Calculated properties

We ran r2SCAN+rVV10 on a freestanding (0001)-oriented film of wurtzite AlN (P63mc, 6 cation layers thick) (2×2 cell, with 1 × (N³⁻ added on the positive face and N³⁻ taken off on the negative face) per 33 Å² cell) (remark: not checked against measurements) and found that its mean bond length of nitrogen with 3 cation neighbours on the positively polarised face is 1.91 Å, its mean Bader charge qB of μ_3-N at the surface on the positive side of the polarization is -2.11 e, its mean bond length of nitrogen with 4 cation neighbours on the positively polarised face is 1.91 Å and its mean Bader charge qB of μ_4-N at the surface on the positive side of the polarization is -2.40 e.